{"compound": "adsorbed BH3 on Mo(321) with preadsorbed (CH3)3CN at 3.0 per nm²", "system": "supercell area of 1.67 nm²", "method": "rev-vdW-DF2", "remark": "the layer rearranges into a lower form than its reference; the search may have missed a lower arrangement of the layer", "minimum adsorbate–surface B–Mo distance [Å]": 2.35, "minimum adsorbate–surface H–Mo distance [Å]": 1.89, "longest intra-adsorbate B-H bond length [Å]": 1.43}